{"formula": "bare ruthenium(0001)", "case": "reaction [C8H17S]* + Ru(EtCp)2 → EtCp* + [C8H17S]Ru(EtCp) (Ru(EtCp)2 = bis(ethylcyclopentadienyl)ruthenium) at a full inhibitor layer of 1-octanethiol (bound by OctSH → C8H17S* + ½ H2; 5.7 per nm²), less one molecule per cell,, simulation cell cross-section 1.57 nm²", "xc": "rev-vdW-DF2//r2SCAN+rVV10", "remark": "not checked against measurements; a higher saddle may lie on the way; an inhibitor lifts off the surface, over an unknown barrier; from a constrained structure, not a true saddle; includes a rearrangement of the surface; the reference layer relaxed to a lower form; the top may be a constrained point on the way into the layer", "ETS relative to the separated reactants [eV]": 2.97, "activation barrier from the adsorbed state [eV]": 3.46}
{"formula": "bare TiN(100)", "case": "reaction [CH3O]* + Mo(CO)6 → [CH3O]Mo(CO)5* + CO at a full inhibitor layer of trimethoxy(phenyl)silane (bound by SiPh(OMe)3 → SiC8H11O2* + CH3O*; 1.1 per nm²), 1.78 nm² cell", "xc": "optB88-vdW//r2SCAN+rVV10", "remark": "not checked against measurements; an unconfirmed saddle", "ETS relative to the separated reactants [eV]": 0.49, "activation barrier from the adsorbed state [eV]": 1.64}
{"formula": "bare molybdenum(110)", "case": "reaction Mo(CO)6 → Mo(CO)5* + CO* at a full inhibitor layer of 2,2,6,6-tetramethyl-3,5-heptanedione (enol) (bound by Hthd → C11H19O2* + ½ H2; 1.3 per nm²), 1.54 nm² supercell, gas pressure 10 Pa", "xc": "transition-state theory on rev-vdW-DF2//r2SCAN+rVV10", "remark": "not checked against measurements; from a constrained structure, not a true saddle; the rate leaves out the wait in a deeper state, so may be far too fast; the top may be a constrained point on the way into the layer; with estimated vibrations", "log10 of the reverse rate constant in s⁻¹ at 250 °C": -24.6, "base-10 logarithm of the reactive sticking coefficient, 250 °C": -4.9}
{"formula": "methyl-terminated amorphous SiO2 with residual OH (2.8 Si-CH3 and 1.4 OH per nm²), a model of SiOCH", "case": "reaction O-H* + Cu(dmap)2 → O-Cu(dmap)* + Hdmap (Cu(dmap)2 = bis(1-dimethylamino-2-propoxo)copper) at a full inhibitor layer of (dimethylamino)trimethylsilane (bound by SiMe3(NMe2) + H* → SiC3H9* + C2H7N; 0.7 per nm²), 1.45 nm² supercell, gas pressure 10 Pa", "xc": "transition-state theory on r2SCAN+rVV10", "remark": "not checked against measurements; one patch of a glass that a learned potential made; the slab may have a lower form; with estimated vibrations", "Arrhenius activation energy of the surface reaction starting from the adsorbed state at 250 °C [eV]": 0.58, "log10 of the first-order pre-exponential factor for reaction of the adsorbed species in s⁻¹ at 250 °C": 12.3, "log10 of the first-order rate constant for reaction of the adsorbed species, in s⁻¹, at 250 °C": 6.7, "log10 of the reverse rate constant in s⁻¹ at 250 °C": 10.5, "Arrhenius activation energy for desorption of the gaseous product at 250 °C [eV]": 1.13, "log10 A (s⁻¹) for desorption of the gaseous product at 250 °C": 19.3}
{"formula": "a-HfO2 with 6.7 F/nm²", "case": "reaction [C4H9S]* + MoO2Cl2 → Cl* + [C4H9S]MoO2Cl at a full inhibitor layer of butanethiol (bound by BuSH + F* → C4H9S* + HF; 4.2 per nm²), less one molecule per cell,, 1.19 nm² supercell, gas pressure 10 Pa", "xc": "transition-state theory on HSE06-D3(BJ)//r2SCAN+rVV10", "remark": "not checked against measurements; from a constrained structure, not a true saddle; one patch of a glass that a learned potential made; other bonds change too; the slab has a lower form; the true top may be higher; with estimated vibrations", "log10 of the reverse rate constant in s⁻¹ at 400 °C": 8.8}
{"formula": "bare copper(111)", "case": "reaction Cu(dmap)2 → C10H23CuN2O2* + H* (by C-H scission; Cu(dmap)2 = bis(1-dimethylamino-2-propoxo)copper), simulation cell cross-section 1.48 nm²", "xc": "rev-vdW-DF2//r2SCAN+rVV10", "remark": "not checked against measurements", "E(adsorbed products) − E(separated reactants), with the surface annealed [eV]": -1.85}
{"formula": "bare tungsten(110)", "case": "reaction Al(iBu)3 → Al(iBu)2* + iBu* (Al(iBu)3 = triisobutylaluminium) at a full inhibitor layer of aniline (bound by aniline → C6H6N* + ½ H2; 2.7 per nm²), less one molecule per cell,, simulation cell cross-section 1.48 nm²", "xc": "r2SCAN+rVV10", "remark": "not checked against measurements", "E(adsorbed products) − E(separated reactants) [eV]": -1.91}
{"formula": "amorphous Al2O3 with 7.2 OH/nm²", "case": "MoCl5 adsorbed on a full inhibitor layer of pinacolborane (bound by HBpin + H* → BC6H12O2* + H2; 2.7 per nm²), less one molecule per cell,, simulation cell cross-section 1.11 nm²", "xc": "transition-state theory on HSE06-D3(BJ)//r2SCAN+rVV10", "remark": "not checked against measurements; one patch of a glass that a learned potential made; the slab has a lower form; with estimated vibrations", "Arrhenius activation energy Ea,des for desorption of the intact molecule, T = 400 °C [eV]": 1.42, "lg(k_des/s⁻¹), molecular desorption, T = 250 °C": 5.3, "lg(k_des/s⁻¹), molecular desorption, T = 400 °C": 8.4, "lg(k_des/s⁻¹), molecular desorption, T = 550 °C": 10.3}
{"formula": "amorphous MoO3 with 4.1 OH per nm² (a model of molybdenum's native oxide), carrying the product of Ru(dmbd)(CO)3 → Ru(dmbd)(CO)2* + CO", "case": "reaction Ru(dmbd)(CO)2* + H2 → Ru(dmbd)(CO)2(H2) (which leaves the surface), 1.46 nm² supercell, gas pressure 10 Pa", "xc": "transition-state theory on optB88-vdW//r2SCAN+rVV10", "remark": "not checked against measurements; a structure isn't fully relaxed; its electronic state is in doubt; one patch of a glass that a learned potential made; the precursor's own reaction is doubtful", "Arrhenius activation energy for desorption of the gaseous product at 250 °C [eV]": 1.06, "log10 k_des (k_des in s⁻¹) for the gaseous product at 250 °C": 6.3}
{"formula": "amorphous Si3N4 with 4.3 NH2 and 4.3 NH per nm²", "case": "reaction CCTBA → Co2(CO)5(C6H10)* + CO (CCTBA = dicobalt hexacarbonyl tert-butylacetylene), 1.16 nm² cell, gas at 10 Pa", "xc": "transition-state theory on r2SCAN+rVV10", "remark": "this method missed its lab check on sticking probabilities; a lower, reacted state exists; its edge-sharing tetrahedra may be unusually reactive; one patch of a glass that a learned potential made; the adsorbed and transition states count from slightly different forms of the surface; the reference surface relaxed to a lower form; the slab has a lower form", "log₁₀ of the net reaction rate per surface site (s⁻¹) at 150 °C, side reactions ignored": -7.3, "log₁₀ of the net reaction rate per surface site (s⁻¹) at 250 °C, side reactions ignored": -6.0, "log₁₀ of the net reaction rate per surface site (s⁻¹) at 350 °C, side reactions ignored": -5.0, "log₁₀ of the net reaction rate per surface site (s⁻¹) at 450 °C, side reactions ignored": -4.3}
{"formula": "Si(110):H with one Si–H bond per top-layer atom", "case": "tetrakis(ethylmethylamido)hafnium adsorbed, 1.25 nm² supercell, gas pressure 10 Pa", "xc": "transition-state theory on ωB97M-V//r2SCAN+rVV10", "remark": "not checked against measurements; crowded by its periodic images", "log10 of the equilibrium fractional coverage of the molecular (non-dissociated) precursor state at 250 °C, ignoring its reactions": -7.5}